Relaxed structures from a DFT study of WF6 adsorbed on bare amorphous Al2O3

They can include metastable forms and reference structures, such as a clean host or a free molecule. Learned potentials proposed many of the starting structures, and made any amorphous part.

A slab (Al36F6H6O57W), relaxed in r2SCAN+rVV10 with the first 52 atoms held:
106
Lattice="10.3634 0 0 -0.0736 10.699 0 0 0 31" pbc="T T F"
H 0.559 4.656 5
H 9.607 0.713 5.199
H 5.632 10.403 5.731
O 0.467 5.129 5.829
O 9.748 10.666 5.761
H 9.216 6.821 6.071
O 5.081 10.394 6.52
H 5.85 3.325 6.611
H 1.074 0.032 6.696
O 8.667 6.339 6.703
O 9.895 2.857 6.856
O 7.309 9.059 6.923
O 7.394 1.112 7.008
O 5.21 2.731 7.013
O 2.407 3.369 7.13
Al 9.449 4.684 7.081
Al 1.776 5.05 7.104
O 2.843 6.349 7.106
Al 8.641 10.293 7.097
O 1.708 0.529 7.281
Al 1.059 2.227 7.485
Al 5.694 1.061 7.626
O 7.882 4.029 7.639
O 9.609 8.793 7.656
Al 8.473 2.212 7.85
Al 5.698 9.097 7.78
Al 8.071 7.673 7.858
O 3.776 9.044 8.201
Al 3.864 3.176 8.336
O 0.419 4.942 8.326
O 9.387 0.712 8.424
Al 3.141 7.388 8.432
O 4.031 1.361 8.509
O 6.329 7.542 8.528
Al 2.936 10.63 8.5
O 5.972 10.427 8.972
Al 6.879 4.149 9.114
O 0.801 2.328 9.245
O 5.134 4.168 9.174
Al 10.305 8.272 9.16
O 1.593 7.613 9.329
O 9.011 7.104 9.36
O 7.605 2.534 9.503
O 2.728 4.054 9.619
Al 0.226 0.58 9.739
O 4.096 6.629 9.674
Al 0.954 4.024 9.782
O 1.936 10.629 9.955
O 7.274 5.504 10.122
Al 5.875 6.843 10.183
O 9.971 9.604 10.252
Al 4.009 4.947 10.604
Al 5.845 10.151 10.685
Al 8.923 6.043 10.797
O 10.144 4.645 10.938
Al 8.105 1.859 11.018
Al 1.825 7.178 11.056
O 6.24 8.42 11.143
O 9.786 1.395 11.163
O 7.245 0.38 11.472
O 0.066 7.297 11.507
O 2.441 5.621 11.617
O 5.207 5.958 11.631
O 4.355 10.545 11.586
O 4.533 3.475 11.731
Al 2.447 10.38 11.711
Al 10.064 8.991 11.911
O 2.534 8.497 11.961
O 2.173 1.479 12.324
O 7.573 2.809 12.442
O 0.759 10.227 12.544
O 8.558 5.635 12.623
Al 0.36 1.286 12.711
Al 10.042 4.633 12.726
Al 3.403 2.601 12.821
Al 6.841 8.398 12.809
O 8.512 8.993 12.762
Al 5.879 3.16 12.919
Al 7.854 10.631 13.104
O 10.211 2.993 13.276
Al 5.12 6.047 13.34
Al 4.834 0.036 13.377
Al 2.43 5.367 13.383
O 4.87 1.779 13.517
O 6.32 9.92 13.619
O 9.197 0.869 13.764
O 0.736 5.575 13.77
O 6.475 7.084 13.817
Al 2.709 8.354 13.778
O 2.925 3.846 13.874
O 6.075 4.635 13.856
O 3.549 6.683 13.895
Al 8.588 2.543 14.016
O 3.484 9.85 14.046
Al 7.575 5.679 14.168
O 1.228 8.123 14.62
F 7.188 1.995 14.839
Al 0.265 6.804 14.931
O 8.616 4.147 14.955
O 8.903 6.551 15.216
F 6.998 5.621 16.076
F 0.43 5.896 16.455
W 8.847 5.075 16.588
F 10.044 3.773 17.089
F 7.74 4.045 17.629
F 8.793 6.342 17.92
